DFT results

Calculations on V3Te4 in C2/m (+4.5% shear strain between [100] and [010]) with vdW-DF2 yield a density of states N(E) averaged over approximately EF ± 0.2 eV of 0.662 states/eV per atom, a near-EF spin polarization of 27.70 % and a highest spin moment of any atom of 2.161 Bohr magnetons.
With PBEsol, we obtain for CsTiS2 in R3m a formation enthalpy of -1.36 eV/atom.
Calculations on monoclinic SnNi5 in C2/m with MACE-MPA-0 (machine-learned potential) yield a lowest q = 0 optical phonon frequency ν_opt (minus sign if imaginary) of 99.52 cm^-1.
Calculations on cubic Ni7LuO12 in Im-3 with CHGNet 0.3.0 (machine-learned potential) (remark: without LO-TO splitting) yield an ω_max(Γ) of 488 cm^-1.
Calculations on Mg3Sn4GeO8 in Pm (at 6 GPa) with TASK yield a computed min. direct gap of 0.929 eV.
Calculations on hexagonal Fe3Cr in P-6m2 with PET-OMat-S (machine-learned potential) yield a lowest q = 0 optical phonon frequency ν_opt (minus sign if imaginary) of 116.7 cm^-1.
Calculations on tetragonal Co2RhMgC in P4/mmm (biaxially strained by +1.5% in the (001) plane) with PBEsol+SOC yield a computed VBM–CBM gap of 0.00 eV.
With LDA, we obtain for cubic Y4P3Bi in Pm-3m (P = 2 GPa) a reflectance at 589 nm of 37.28 %, a refractive index at 589 nm of 3.043, an Im(ñ) at 589 nm of 1.750, a refractive index at 193 nm of 1.701 and an Im(ñ) at 193 nm of 2.137.
Calculations on In3Ga2N4As in I-4m2 with PET-OMat-S (machine-learned potential) (remark: without LO-TO splitting) yield an ω_max(Γ) of 537 cm^-1.
With LDA+U, we obtain for triclinic MnC18N5H16O4 in P-1 (uniaxial strain ε = +1.5% along [001]) a total magnetic moment per atom of 0.09 μ_B/atom.
Calculations on tetragonal Sn2Mn2Ba in I4/mmm with PBEsol+DMFT yield a largest long-lived d-shell local moment in the paramagnetic state of 3.566 Bohr magnetons and a max. instantaneous d moment of 3.692 Bohr magnetons.
With rVV10, we obtain for orthorhombic Ge2H6O2S in Cmcm (uniaxial strain ε = -0.75% along [010]) an electron effective mass of 0.77 m_0.